Calculated properties

* monoclinic AlCsSe₃ (Cc): PBEsol hole effective mass m_h* harmonically averaged over directions 1.271 mₑ
* trigonal GeInO₃ (P3̄1m): rVV10 hole effective mass m_h* harmonically averaged over directions 0.827 mₑ, Voigt–Reuss–Hill shear modulus 38.34 GPa, VRH-averaged elastic modulus E 101.6 GPa, elastic tensor component C11 189.8 GPa, elastic tensor component C12 75.46 GPa
* Rb2Na2Mg3ZnAs4 (Fmm2): mBJ (remark: doubtful) hole effective mass m_h* harmonically averaged over directions 0.699 mₑ
* CaGeTe2 (R-3m): r2SCAN hole effective mass m_h* harmonically averaged over directions 0.627 mₑ
* cubic CaCdF₆Rb₂ (Fm3̄m): r²SCAN+D3(BJ) hole effective mass m_h* harmonically averaged over directions 1.604 mₑ
* rhombohedral Br₃InTl (R3): r2SCAN hole effective mass m_h* harmonically averaged over directions 1.006 mₑ, Voigt–Reuss–Hill shear modulus 3.78 GPa, VRH-averaged elastic modulus E 10.46 GPa, elastic tensor component C11 25.00 GPa, elastic tensor component C12 18.49 GPa, elastic tensor component C13 13.73 GPa
* KNaCu2Se2 (P-3m1): TASK hole effective mass m_h* harmonically averaged over directions 0.308 mₑ
* triclinic Al₂Cd₂Te₆Zn (P1): r2SCAN hole effective mass m_h* harmonically averaged over directions 0.789 mₑ
* Ag2CdZn3AlGaS8 (P1): PBEsol hole effective mass m_h* harmonically averaged over directions 0.503 mₑ, Voigt–Reuss–Hill shear modulus 25.42 GPa, VRH-averaged elastic modulus E 68.31 GPa, maximum zone-centre phonon frequency ω_max of the modelled cell 435.0 cm^-1, excess enthalpy over a mechanical mixture of P1 Ag₂CdZn₃Ga₂S₈ and P1 Ag₂CdZn₃Al₂S₈ 0.318 meV atom⁻¹, ν_H 0.344
* orthorhombic CdMgO₂ (Pmmn): PBEsol (remark: doubtful) hole effective mass m_h* harmonically averaged over directions 1.293 mₑ
* orthorhombic BiOS₂Sb (Ima2): vdW-DF3-opt1 hole effective mass m_h* harmonically averaged over directions 0.527 mₑ
* rhombohedral F₆InLa (R3̄): r2SCAN (remark: doubtful) hole effective mass m_h* harmonically averaged over directions 1.399 mₑ